* amorphous InGaZnO4, O atom (bonded to 2 Ga and 2 Zn; to 3 Ga and 1 Zn without the defect; 1.83 Å from the defect) at an O vacancy (charge +2; the missing O was bonded to 2 Ga and 1 Zn; nearest metals Zn at 1.6 Å, Ga at 2.3 Å, Ga at 2.3 Å, Ga at 2.6 Å and Ga at 3.2 Å): LAK on r2SCAN geometries (remark: such values missed their lab check; a learned potential made the glass) quadrupole coupling C_Q of ¹⁷O -0.92 MHz